Simulation summary

At the PBE level, TiSi2O6 (C222) shows a computed energy gap of 4.13 eV.

At the BLYP level, Nb4NiSi (P4/mcc) shows an atomic volume of 16.9 A^3/atom.

According to optB86b-vdW, the Al_Ge defect in BC8 germanium (1 out of 32) (remark: doubtful: it includes the strain energy of another functional's geometry) has a ΔE_sub of -0.07 eV.

At the PBE level, a (11-20)-oriented PbGe2C surface (P-6m2) (3.9 Å slab) shows an electronic density of states near the Fermi level (within about 0.2 eV) of 0.575 states/eV per atom.

According to LDA, the (110) surface of AuCdSb (F-43m) (7.1 Å film) has a γ_surf of 0.86 J/m².

At the r2SCAN+rVV10 level, CuPd5P2As2 (Fmm2) shows a computed energy gap of 0.00 eV.

According to HSE06@PBE, a (001)-oriented pyrite-type germania surface (9.5 Å slab) has a CBM depth below vacuum of 5.22 eV.

According to PBEsol0, a (11-20)-oriented NaCrSe2 surface (R-3m) (7.4 Å slab) has an ionization potential (IP) of 5.47 eV.

According to rev-vdW-DF2, the neutral Se_Te defect in ordered WSe1.5Te0.5 (P3m1) (24-atom simulation cell) has an avg. 1NN radial relaxation around the defect (+ outward, − inward) of -0.033 angstrom and a maximum change in position of a host atom of 0.033 angstrom.

At the PBEsol level, a neutral Si-on-Ni antisite in CoNiSi4 (R-3m) (24-atom cell) shows an electronic density of states near the Fermi level (within about 0.4 eV) of 0.261 states/eV per atom.

At the PBE+D3(BJ) level, a sheet of ordered BiSbS1.5Te1.5 (C2/m) (1-layer slab) shows a CBM depth below vacuum of 4.67 eV.

According to r2SCAN, the neutral Va_La defect in LaAgSb2 (P4/nmm) (32-atom simulation cell, with respect to the elemental phases) has an E_f of 5.36 eV.